Ru2Al3 (space group I4/mmm), O trapped at a vacancy of Ru, O next to 5 Al, including the vacancy's formation, O taken from H2O with release of H2, removed Ru referred to the pure element / RPBE on rescaled r2SCAN geometries (remark: not checked against measurements) / solution energy (without zero-point energy) 1.48 eV / solution energy (with zero-point energy from r2SCAN) 1.26 eV
[Cu(C₃H₂O₄)(H₂O)₂]⁻ dissolved in water, T-shaped, singlet, ligand bound by 1 carboxyl O; ligand, in any protonation state: malonate / B3LYP-D4/C-PCM with no outer waters / O-H bond length of the most positive H 0.972 Å / zero-point energy 267.8 kJ/mol / coordination number of Cu 3
clean m-HfO₂(1̄11), O atom (bonded to C, and to Hf of the surface; accepting an H bond from O) of intact adsorbed acetylacetone (enol), adsorbed at an areal density of 0.76/nm² / HSE06 ΔSCF on r2SCAN+rVV10 geometries (remark: not checked against measurements; at best metastable, as a reacted form is lower) / core-level O 1s binding-energy shift (relative to O bonded to C in gaseous Hacac) -0.60 eV
the reaction Ru(Me-amd)2* → Ru(CH3NC(CH3)NCH2)(Me-amd)* + H* on Al-terminated RuAl(100), Me-amd: N,N'-dimethylacetamidinate / harmonic transition-state theory on rev-vdW-DF2 (remark: this method missed its lab check on barriers; the barrier may be too low, as DFT didn't follow the whole path) / log10 of the forward rate constant in s⁻¹ (200 °C) -2.0 / log10 of the forward rate constant in s⁻¹ (300 °C) 0.5 / log10 of the forward rate constant in s⁻¹ (400 °C) 2.2 / log10 of the backward rate constant in s⁻¹ (300 °C, per site at unit coverages) -1.4
gas-phase dissociation BMe2(NCO) → BMe(NCO) + CH3 / CCSD(T)//ωB97X-D3(BJ) (remark: not checked against measurements) / bond dissociation energy at 0 K 4.38 eV
the Ni vacancy on Al-terminated D513 Ni2Al3(10-10), ideal cut, lowest-energy termination / RPBE (remark: the same calculation in r2SCAN missed its lab check on pure metals' adatoms; its lowest form is Al vacancy plus Al on Ni's site; a lower path may exist) / migration barrier (along [010]) 1.88 eV / saddle-point energy relative to the unreconstructed defect (along [010]) 1.81 eV / migration barrier (across [010]) 2.31 eV / saddle-point energy relative to the unreconstructed defect (across [010]) 2.24 eV
nickel replacing one host atom in the outermost plane of the rhodium (100) surface / RPBE on rescaled rev-vdW-DF2 geometries (remark: the same calculation in rev-vdW-DF2 missed its lab check on pure metals; run without spin, though it may be magnetic) / substitution energy (Ni taken from ferromagnetic solid Ni, Rh returned to solid Rh) -0.01 eV / segregation energy (from the like site 3.7 Å deep, negative if this site is favored) -0.22 eV
organosilicate glass (SiCOH) with 25% of its bridges as Si-CH₂-Si (Si₃₂C₁₆O₄₈H₃₂ model), reaction Si-C + H2 → Si-H + H-C of one molecule with one Si-C bond, at one 1.86 Å Si–C linkage selected for a low-energy saddle point, target Si bonded to 1 O and 3 C, leaving C to 2 H and 2 Si, with Si–C–X angles of 99°, 107° and 132° / PBE0-D3(BJ) on r2SCAN+rVV10 geometries (remark: not checked against measurements; the glass is a bond-switching model) / energy of the molecule beside the bond before it reacts (relative to the free gas and the empty glass) -0.01 eV
Si (space group Fd3̄m, no. 227), periodically ordered alloy containing 1 Sn_Si per 32 Si lattice sites, electrically neutral I4̄3m cell of Si₃₁Sn, shear loading along [112̄] on (111), fully relaxed apart from the imposed shear / r2SCAN / true shear stress (at 42% shear strain) 8.28 GPa
the aqueous cleavage of the Si-O bond of Si(OH)3-OZr(OH)3 (a cluster model of a silicate of Zr) by OH⁻, 3 further explicit waters, etchant at 1 mol/L, associative path / PBE0-D3(BJ)/SMD//B3LYP-D4 (remark: this method missed its lab check; the metal has fewer neighbors than in many solids, so may react far more easily than its film; the metal may hold too few waters; forms with a further bridge, which can be much lower, were left out) / Gibbs energy barrier at 25 °C (largest rise from the reactants or any minimum reached first) 83.1 kJ/mol / log10 of the Eyring rate per bond in s⁻¹ (25 °C, 1 mol/L of etchant) -1.8
a-Ga₂O₃, Ga atom (bonded to 4 O; 3.21 Å from the defect) at an O vacancy holding one H (charge -1; as H on metal; the missing O was bonded to 3 Ga; nearest metals Ga at 1.6 Å, Ga at 1.9 Å, Ga at 2.4 Å, Ga at 3.2 Å and Ga at 3.5 Å) / HSE06 on r2SCAN geometries (remark: such values missed their lab check; a learned potential made the glass; metals trap two of the electrons, and in HSE06 such forms are almost never as stable as charge +1) / quadrupole coupling C_Q of ⁷¹Ga 10.8 MHz
a-InGaZnO₄, O atom (bonded to 2 In and 1 Ga; 2.46 Å from the defect) at interstitial H (charge +1; as a hydroxyl; nearest metals Zn at 2.4 Å, Ga at 2.5 Å, In at 2.8 Å, In at 2.9 Å and Zn at 2.9 Å) / r2SCAN (remark: not checked against measurements; a learned potential made the glass; includes a lasting rearrangement of the glass; without the cell's charged background, about 0.2 eV higher per unit of positive charge; with the core hole its sign may differ) / initial-state O 1s binding-energy shift (relative to its element's mean in the defect-free film) -0.27 eV / initial-state O 1s binding-energy shift (relative to the same atom without the defect) -0.12 eV